10-cation-layer free-standing (0001) slab of hexagonal wurtzite GaN (P63mc), nothing adsorbed on either face / r2SCAN+rVV10 (remark: not checked against measurements; the relaxation didn't fully converge) / avg. N bond length (N CN = 3, negative polar face) 1.87 Å / average net Bader charge of N with 3 cation neighbors at the P− surface -1.39 e
a free-standing (110) film of 3 cation layers cut from zinc blende (F-43m) AlN, indexed on a 4.4 × 4.4 × 4.4 Å cell, bare / r2SCAN+rVV10 (remark: not checked against measurements) / avg. bond length of surface N (CN = 3) 1.82 Å / mean Bader charge qB of μ_3-N at the surface -2.34 e